| compound | symmetry | theory | remark | magnetic moment [μB/atom] |
|---|---|---|---|---|
| LiAlSi3O8 | P-4 | r2SCAN | - | 0.00 |
| Y2Ni2Ir2P3 | I-4m2 | r2SCAN | - | 0.00 |
| PbSnMo2S6 | Pc | r²SCAN+rVV10 | - | 0.00 |
| Ta2Be10C7 | P-3m1 | r²SCAN+rVV10 | - | 0.00 |
| CsNaLi2(N3)4 | C2/m | r2SCAN | - | 0.00 |
| MgZn2Be2Se5 | C2 | r²SCANh | - | 0.00 |
| Ti3O | P6322 | r2SCAN | - | 0.00 |
| BaZn2GeAs | I4mm | r²SCAN+rVV10 | - | 0.00 |
| LiAlV4O6 | C2/m | r²SCAN+U | - | 0.00 |
| Cr5F13 | P-1 | r²SCAN+U | - | 0.00 |
| TiZn3Ga2 | P4/mmm | r2SCAN | - | 0.00 |
| LiErSe2 | R-3m | r²SCAN+rVV10 | 4f moments left out | 0.00 |